DFT results

amorphous Al2O3 surface at a coverage of 7.2 OH per nm², surface Al atom (bonded to 5 O, and to N of the adsorbate; 1.9 Å below the adsorbate-free surface's top heavy atom) beside intact adsorbed MeNH2, θ = 0.90 nm⁻²
functional: PBEsol ΔSCF on r2SCAN+rVV10 geometries
remark: one small patch, and a learned potential made the glass; the surface is metastable, as it has a lower form; its calibration, in a metal, may not carry over
BE(Al 2p3/2) relative to E_vac of the surface prior to adsorption (single-line experimental calibration): 79.45 eV

bare, unpassivated (110) NiAl, Al atom (bonded to O and 2 C, and to Ni of the surface) of intact adsorbed AlMe2(OiPr), θ = 1.08 nm⁻²
functional: RPBE ΔSCF on r2SCAN+rVV10 geometries
remark: its lab check passed, but had no case like this; its calibration, in a metal, may not carry over
Al 2p3/2 XPS peak position on a Fermi-referenced binding-energy scale calibrated with one measured line: 72.49 eV